When the reaction of HCl with the titanium silicate model compound Ti(OH)3-OSi(OH)3 to break the Ti–O bond under aqueous conditions (route starting with metal binding of the new group, in 1 M pre-associated etchant with 3 extra explicit solvent waters) is calculated with ωB97M-V/SMD//B3LYP-D4 (remark: this method missed its lab check; the metal has fewer neighbors than in many solids, so may react far more easily than its film; the metal may hold too few waters; ωB97M-V's barriers on metals are below measured ones; forms with a further bridge, which can be much lower, were left out), the contribution of the gas-phase electronic energy to Δ‡G at T = 25 °C is 31.2 kJ mol⁻¹, the continuum solvation contribution to the Gibbs energy of activation at 25 °C is 21.6 kJ mol⁻¹, the zero-point energy contribution to the Gibbs free energy of activation at 25 °C is -10.0 kJ mol⁻¹, the ΔH‡_thermal (25 °C, excl. ZPE) is -0.1 kJ mol⁻¹ and the -TΔS term in the Gibbs free energy barrier at 25 °C is -1.1 kJ mol⁻¹.
We ran HSE06 on a Si vacancy near the interface of Al2O3 on Si(001) (0.4 Å into the Si from interface 2, the lower (001) face of Si against Al2O3, at a site bonded to 2 O + 2 Si) (remark: one site in one model; includes a wider rearrangement of the stack; not converged with the cell's size; this method missed its lab check; includes rebonding) and found that its charge transition level above the Si VBM for -2 → -1, at the fixed geometry of the initial charge state is 0.67 eV, its relaxation energy after the vertical transition from charge -2 to -1 is 0.22 eV and its mass-weighted structural difference between the equilibrium geometries in charge states -1 and -2 is 7.7 amu^½ Å.
When a Zn atom (bonded to 4 O; 3.23 Å from the defect) at interstitial H (charge -1; as H on metal; nearest metals Zn at 1.6 Å, Ga at 2.6 Å, Zn at 2.7 Å, Zn at 3.0 Å and Ga at 3.0 Å) in amorphous Ga-Zn oxide (Ga:Zn = 1:5) is calculated with LAK on r²SCAN geometries (remark: such values missed their lab check; a learned potential made the glass; usually not the lowest form at this charge; includes a lasting rearrangement of the glass), the ⁶⁷Zn quadrupole coupling C_Q (eQV_zz/h) is 23.3 MHz.
We ran PW6B95-D3(BJ)//ωB97X-D3(BJ) on the gas-phase TiHBr3···AlH3 adduct formed prior to ligand exchange to TiH2Br2 and AlH2Br (calculated as a singlet) (remark: not checked against measurements) and found that its relative enthalpy at 298 K (vs. separated reactants) is -143.0 kJ mol⁻¹.
We ran transition-state theory on RPBE with PBEsol's prefactor on a Bi monomer at a close-packed step on Rh(100) (remark: the same calculation in r2SCAN+rVV10 missed its lab check on barriers) and found that its hop frequency per pathway for crossing the descending step at 25 °C is 4.9e-07 s⁻¹, its hop frequency per pathway for crossing the descending step at 100 °C is 0.0026 s⁻¹, its hop frequency per pathway for crossing the descending step at 250 °C is 48 s⁻¹ and its hop frequency per pathway for crossing the descending step at 400 °C is 11000 s⁻¹.
We ran r2SCAN on an In atom (bonded to 6 O at 2.13 to 2.48 Å) in amorphous ternary oxide containing indium and gallium in a mole ratio of 2 to 1 (quenched sample no. 6, free of defects) (remark: such values missed their lab check, which had only other elements; a learned potential made the glass) and found that its quadrupole coupling constant C_Q of ¹¹⁵In is 244 MHz and its η (EFG) is 0.19.
When the reaction Ru(CO)4* → Ru(CO)3* + CO* on Ru/Si-terminated CsCl-type RuSi(110) precovered with 4.1 I per nm² (slab area 0.97 × 10⁻¹⁴ cm² per cell) is calculated with optB88-vdW//rev-vdW-DF2 (remark: the same calculation in rev-vdW-DF2 missed its lab check on clean surfaces' barriers; the saddle has no imaginary mode on a rigid slab; the saddle is mainly another motion than the bond's breaking), the activation energy from the adsorbed reactant is 0.45 eV and the energy of the activated complex relative to the reactant in the gas phase is -1.90 eV.
We ran HSE06 on Mn on Hf's site in HfZrO4 (space group Pc) (polar orthorhombic phase, Hf and Zr in alternate (001) planes, charge 0, spin 3/2, about C1 symmetry, nucleus: Zr with 7 O at 2.03 to 2.31 Å, 3.38 Å from the atom with the most spin) (remark: hardly checked against measurements for such a metal; the isotropic part is numerically unsure by about 3 MHz; the isotropic part lacks core polarization) and found that its a_iso(⁹¹Zr) is -2.82 MHz.
We ran rev-vdW-DF2 on Ta(CH3)3(NH)Cl2 adsorbed on (10-11)-oriented ε-TaN terminated by nitrogen atoms (remark: some starts fell apart, so it may be short-lived) and found that its net charge of the adsorbed species by Bader analysis is -1.51 e, its ΔWF on adsorption, 1.12 nm² per adsorbate is 0.39 eV and its highest unscaled harmonic adsorbate frequency ω_max is 3273 cm-1.
When a S–Zn defect pair (S_O–Zn_Ga) in β-Ga2O3 (charge -1, on the O site with 3 Ga at 1.84 to 1.94 Å and the Ga site with 4 O at 1.84 to 1.87 Å, atom: Ga with 5 O at 1.94 to 2.13 Å and 1 S at 2.25 Å, 2.3 Å from the defect) is calculated with r²SCAN ΔSCF (remark: such values missed their lab check, which had only other elements), the Ga 2p XPS chemical shift vs. the equivalent site in the defect-free crystal is -0.38 eV, the Ga 2p XPS chemical shift vs. the mean of all gallium sites in the defect-free crystal is -0.43 eV, the initial-state term of ΔE_B(Ga 2p) (defective minus perfect crystal, same site) is -0.15 eV and the core-hole screening component of the gallium 2p XPS chemical shift vs. the same crystallographic site in the defect-free crystal is -0.23 eV.
We ran HSE06 ΔSCF on r²SCAN+rVV10 geometries on a surface Si atom (bonded to 3 Si, and to C of the adsorbate; 1.0 Å below the adsorbate-free surface's top heavy atom) beside intact adsorbed acetylacetone (enol) on bare Si(111), with adatoms and rest atoms (2×2) (coverage 0.65 per nm²) (remark: the real surface's full reconstruction is left out; at best metastable, as a reacted form is lower) and found that its Si 2p3/2 BE (vs. E_vac of the adsorbate-free surface, one-point calibration to experiment) is 104.23 eV and its silicon 2p3/2 core-electron binding energy shift (ΔCEBE) from the same level in the substrate is 0.12 eV.
We ran r2SCAN on the 102 O atoms in amorphous In-Ga-Zn oxide (In:Ga:Zn = 1:4:1) (defect-free, quenched sample 8) (remark: not checked against measurements; a learned potential made the glass) and found that its std dev of initial-state ΔBE(O 1s) over atomic sites is 0.35 eV, its min. O 1s ΔE_B (initial state, vs. mean) is -0.81 eV and its most positive initial-state O 1s chemical shift from the average binding energy of these oxygen atoms is 0.79 eV.
When a C atom (bonded to 2 H and 2 C) of intact adsorbed EtCOOH on fluorinated monoclinic HfO2(-111), with 18.3 F per nm² (coverage 0.76 per nm²) is calculated with r²SCAN+rVV10 (remark: the surface is metastable, as it has a lower form; a bond of the surface opens), the C-H bond length (min) is 1.09 angstrom, the distance from C to its farthest bonded H neighbor is 1.10 angstrom, the d_min(C–C) is 1.49 angstrom, the upper end of the C–C bond-length range is 1.52 angstrom and the height h above the top non-H atom of the adsorbate-free slab is 2.1 angstrom.
When a C atom (in C6H5S; bonded to H and 2 C, and to O of the surface) of reacted PhSH (split into C6H5S (on O and Ru) and H (on Ru)) on (2×2)-O/Ru(0001) (0.25 ML, hcp hollow) (adsorbate coverage of 0.99 per nm²) is calculated with r²SCAN ΔSCF on r²SCAN+rVV10 geometries (remark: not checked against measurements; other products may be lower), the core-level C 1s binding-energy shift (relative to C bonded to H and 2 C in gaseous PhSH, C-C 1.39 to 1.40 Å, after adding the adsorbate-free surface's work function) is 0.56 eV, the initial-state part of the C 1s shift (relative to C bonded to H and 2 C in gaseous PhSH, C-C 1.39 to 1.40 Å, after adding the adsorbate-free surface's work function) is 2.50 eV and the final-state (screening) part of the C 1s shift (relative to C bonded to H and 2 C in gaseous PhSH, C-C 1.39 to 1.40 Å, after adding the adsorbate-free surface's work function) is -1.94 eV.
When dissolved Fe in Ag (space group Fm-3m) is calculated with RPBE on r²SCAN geometries (remark: the same calculation in r2SCAN missed its lab check on differences between solutes), the equilibrium activation energy for diffusion by the vacancy mechanism, relative to its most stable site is 1.29 eV.
We ran r²SCAN+rVV10 on the etch step (*N)(*O)2SiF + HF(g) + NH3(g) → (*N)(*O)SiF2 + *OH + NH3(g) (HF breaking the Si-O back bond, with NH3 as the proton's relay) on a-Si2N2O with coverages of 1.7 nm⁻² for NH2, 3.4 nm⁻² for OH and 3.4 nm⁻² for NH (Si with F at 1.59 Å, O at 1.62 and 1.62 Å and N at 1.70 Å in the initial state, 1.62 Å bond ruptured, 1.18 nm² per cell) (remark: not checked against measurements; a proton is already shared or passed in the adsorbed state; one patch of a glass that a learned potential made; one site of one small amorphous model; the surface is metastable, as it has a lower form) and found that its ΔE_ads of the co-adsorbed reactant pair (negative if favorable) is -1.73 eV.
We ran r²SCAN+rVV10//rev-vdW-DF2 on the CHCCHC* → CCHCC* + H* step on a θ-CuAl2(101) slab with mixed Al/Cu termination (remark: not checked against measurements) and found that its ΔE_r (each adsorbed species calculated separately) is 0.41 eV.
We ran transition-state theory on r²SCAN+rVV10 on one Ne atom in amorphous GeS2 (at one cell's bottleneck, in a ring of 9 Ge and 8 S atoms, centred 2.4 Å from the nearest atom of the undisturbed glass, closest contact Ne to S 2.84 Å) (remark: not checked against measurements; a learned potential made the glass; the top is approximate, as no saddle converged; uncertain by an order of magnitude or more; a real film may be far more permeable) and found that its log10 P at 25 °C for that cell (dilute-gas permeability P in mol/(m·s·Pa)) is -18.0, its log10 P at 200 °C for that cell (dilute-gas permeability P in mol/(m·s·Pa)) is -16.4 and its log10 P at 400 °C for that cell (dilute-gas permeability P in mol/(m·s·Pa)) is -15.5.
When the aqueous oxidation of the Si-H bond of Si(CH3)3-H (a cluster model of hydrogen-rich SiC or SiCO) by HO2⁻ (3 additional explicit water molecules, 1 M etchant, stepwise oxidation) is calculated with LC-ωPBE-D3(BJ)/SMD//B3LYP-D4 (remark: this method missed its lab check), the free energy of the pre-reaction complex with respect to the isolated reactants at 25 °C is 17.0 kJ mol⁻¹, the first transition-state free energy with respect to infinitely separated reactants (silicon–oxygen bond formation and hydrogen transfer, 25 °C) is 107.4 kJ mol⁻¹, the free-energy difference at 25 °C (first intermediate, an adduct, minus separated reactants) is 97.2 kJ mol⁻¹, the Gibbs energy at 25 °C of the second transition state, where the silicon–hydrogen bond breaks, referenced to infinitely separated reactants is 102.0 kJ mol⁻¹, the free energy of intermediate 2, with the bond cleaved and a new group on the centre, relative to the isolated reactants at 25 °C is 41.2 kJ mol⁻¹ and the Gibbs free energy of TS3 relative to separated reactants, H-O bond formation with O-O cleavage, at 25 °C is 135.8 kJ mol⁻¹.
When the aqueous cleavage of the Si-O bond of Si(OH)2-O in the ring Si(OH)2O(SiH2O)4 (a cluster model of SiO2) by HF with H3PO4 (explicit solvation by 3 extra waters, 1 molar etchant in preassociated form, associative channel) is calculated with LC-ωPBE-D3(BJ)/SMD//B3LYP-D4 (remark: this method missed its lab check), the free energy of the pre-reaction complex with respect to the isolated reactants at 25 °C is 6.4 kJ mol⁻¹, the first transition-state free energy with respect to infinitely separated reactants (silicon–fluorine bond formation and hydrogen transfer, 25 °C) is 44.6 kJ mol⁻¹, the free-energy difference at 25 °C (first intermediate, an adduct, minus separated reactants) is 24.0 kJ mol⁻¹, the Gibbs free energy of the second intermediate (adduct) relative to the separated reactants at 25 °C is 26.5 kJ mol⁻¹, the Gibbs free energy change from the isolated reactants to transition state 3 (silicon–oxygen bond scission) at 25 °C is 35.6 kJ mol⁻¹ and the ΔG_PC relative to isolated reactants (T = 25 °C) is 10.6 kJ mol⁻¹.
We ran rev-vdW-DF2 on a lone Mg ad-atom directly on InP(110), with no layer in between (remark: the same calculation in r2SCAN+rVV10 missed its lab check on metal adatoms; the adatom is metastable, as it's lower once it enters or rearranges the surface) and found that its E_b of the adatom relative to the free atom (negative = bound) is -1.489 eV.
We ran PBEsol on a single zinc adatom at an A-type step, with its square microfacet, on Pd(111) (remark: the same calculation in r2SCAN+rVV10 missed its lab check on barriers) and found that its activation energy for adatom hopping on the upper terrace is 0.128 eV, its E_a for hopping along the step foot is 0.468 eV, its E_a for step descent by hopping (initial state at the upper step edge) is 0.376 eV, its saddle-point energy for hopping down the step relative to the terrace-diffusion saddle point is 0.285 eV, its descent saddle-point energy for the exchange mechanism, relative to the upper-edge adsorption site is 0.430 eV and its additional step-edge barrier for exchange descent, taken as descent saddle energy minus terrace saddle energy is 0.339 eV.
We ran RPBE//r²SCAN+rVV10 on the removal of one surface atom as GaCl3(g) on initially bare a-InGaZnO4 after replacement of 7.7 O/nm² with Cl (2 Cl per O replaced) (periodic surface cell, 1.16 nm² in area) (remark: not checked against measurements; a rebuilt layer, which a real surface needn't reach; an upper bound; one patch of a glass that a learned potential made) and found that its minimum removal energy over the sites sampled, any ligands coming from the surface is 0.44 eV.
When the product complex for the gas-phase ligand-exchange reaction GaH2(C2H5) + BH3 → GaH3 + BH2CH2CH3 (calculated as a singlet) is calculated with ωB97X-D3(BJ), the scissile Ga–C bond distance is 3.38 angstrom, the Ga–C Mayer BO (bond cleaved in the reaction) is 0.00, the scissile B–H bond distance is 1.31 angstrom, the B–H Mayer BO (bond cleaved in the reaction) is 0.50, the r(Ga–H) for the bond made in the reaction is 1.76 angstrom and the bond order (Mayer) of the Ga–H bond formed on going from reactants to products is 0.45.
When a Zr atom (bonded to 6 O at 2.10 to 2.22 Å; 2.2 Å from the defect's centre; 2.6 Å into the amorphous ZrO2 from the interface) at an O vacancy (charge 0; 1.9 Å into the amorphous ZrO2 from the interface) in a stack of amorphous Al2O3 with an amorphous ZrO2 overlayer is calculated with HSE06 ΔSCF (remark: atoms' shifts narrowly missed their lab check; one small model of the interface), the E_B(Zr 3d, with defect) − E_B(Zr 3d, same atom without defect) is -1.10 eV.
We ran ωB97M-V/SMD//B3LYP-D4 on the aqueous cleavage of the Zr-O bond of Zr(OH)3-OZr(OH)3 (a cluster model of ZrO2) by HF (no further explicit waters, etchant at 1 mol/L, a path on which the metal first binds the new group) (remark: this method missed its lab check; the change with temperature is unreliable; the metal has fewer neighbors than in many solids, so may react far more easily than its film; the metal may hold too few waters; ωB97M-V's barriers on metals are below measured ones; forms with a further bridge, which can be much lower, were left out) and found that its ΔG‡ at 80 °C (maximum rise in G from the reactants or any prior minimum) is 65.4 kJ mol⁻¹ and its log10 of the Eyring rate constant per bond (s⁻¹) at 80 °C and 1 M etchant is 3.2.
We ran rev-vdW-DF2 on an ordered monolayer of the carboxylic acid C11H5F17O2 (R-COOH → RCOO* + ½ H2, R = 1H,1H,2H,2H-perfluorodecyl) on bare (111)-oriented iridium surface (molecules packed at 2.62 per nm², 1 to a cell) (remark: not checked against measurements) and found that its bare-surface work function Φ_0 is 5.79 eV.
When a single Sb adatom on the Ta(110) surface is calculated with PBEsol (remark: the same calculation in r2SCAN+rVV10 missed its lab check on barriers), the surface migration energy by the hopping mechanism, easiest direction is 0.467 eV.
When the reaction OH* + NH3 → NH2* + H2O (surface group's replacement) on La2O3 (0001) (hexagonal, hydroxylated, 10.0 OH/nm²) (slab model with a 1.20 nm² lateral cell) is calculated with r²SCAN+rVV10 (remark: not checked against measurements; a higher saddle may lie on the way; a lower path may exist; the product isn't quite the equation's; the saddle covers only a later part of the step), the activation barrier relative to the adsorbed state is 1.37 eV and the apparent barrier referenced to separated reactants is 0.76 eV.
We ran rev-vdW-DF2 on the reaction TiCpCl3* → Ti(cyclo[CCHCHCHCH])Cl3* + H* on Si/Ti-terminated C54-TiSi2(131) (axes a < b < c) (remark: this method missed its lab check; the barrier may be too low, as DFT didn't follow the whole path; a much lower path may exist; it probably has a faster way to split) and found that its activation energy from the adsorbed reactant is 1.70 eV and its energy of the activated complex relative to the reactant in the gas phase is -1.13 eV.
When an O atom (bonded to 3 Ga; 3.76 Å from the defect) at an O vacancy holding one H (charge +1; as H on metal; the missing O was bonded to 1 In and 2 Ga; nearest metals Ga at 1.9 Å, In at 2.3 Å, Ga at 2.8 Å, In at 3.5 Å and In at 3.6 Å) in amorphous ternary oxide containing indium and gallium in a mole ratio of 1 to 1 is calculated with HSE06 on r²SCAN geometries (remark: such values missed their lab check; a learned potential made the glass), the oxygen-17 quadrupolar coupling C_Q is 5.15 MHz.
When Sr/Nb co-substituted Pca2₁ HfO2 (Sr on 6.25% of cation sites, Nb on 12.5% of cation sites) (zero stress, single Hf26Nb4Sr2O64 SQS cell, homogeneous polarization switching with polar and spacer layers interchanged) is calculated with r²SCAN+rVV10 (remark: not checked against measurements), the ΔE_sw (switching barrier) is 54.3 meV per formula unit, the ΔE between final and initial polarization states, E_final − E_initial, with dopants kept on their original sites is 4.9 meV per formula unit and the ½ΔP on switching, c-axis component is 51.2 μC/cm2.